DFT results

Formula	Symmetry	Theory	Total magnetic moment per atom [Bohr magnetons per atom]
Mn$_3$FeGeAs	Pmm2, #25	DFT (r2SCAN)	0.94